First-principles data

DFT-r2SCAN run on Ti2AuZn (space group I4/mmm) finished: V/N = 16 Å³ per atom
DFT-r2SCAN run on TaVMoRh (space group F-43m) finished: calculated density = 11.86 g/cm^3, average nearest-neighbor distance ⟨d_NN⟩ = 2.696 angstrom, a = 6.225 angstrom, average distance from the Rh site to its 8 nearest neighbors = 2.696 angstrom
DFT-r2SCAN run on SrMnRuP2 (space group I-4m2) (remark: not the ground state; doubtful: it relaxed to a cell whose proportions differ from the given one's by over 8%) finished: formation enthalpy = -0.9 eV/atom
SevenNet-l3i5 (machine-learned potential) run on PdPt3Ag2Ga2 (space group I4mm) finished: shear modulus (VRH average) = 32.40 GPa, modulus of elasticity (Hill average) = 91.06 GPa, maximum zone-centre phonon frequency ω_max of the modelled cell = 225.7 cm⁻¹, Pt2AgGa–Pd2AgGa mixing energy (P4/mmm endmembers as reference) = 0.386 meV atom⁻¹, Poisson's ratio (Voigt–Reuss–Hill average) = 0.405, speed of sound (longitudinal, polycrystalline) = 3.850 km/s